Calculated properties

According to r²SCAN on HSE06 geometries, interstitial K paired with a Zr substitutional on Si (K_i–Zr_Si) in α-quartz SiO2 (charge 0, spin 1/2, about C1 symmetry, nucleus: O with 1 Si at 1.58 Å and 1 Zr at 1.98 Å, 1.98 Å from the atom with the most spin) (remark: this charge is never the stable one; in a test radical the isotropic part was over 25% off the all-electron value) has an isotropic ¹⁷O hyperfine coupling a of -5.34 MHz and an axial ¹⁷O hyperfine coupling b (A∥ = a + 2b) of -2.63 MHz.

At the r²SCAN on PBEsol geometries level, randomly placed Ni atoms on Ta sites in Ta [Im-3m] (12.0 per 100 lattice sites) shows a density of states at the Fermi level of 0.97 states/(eV atom).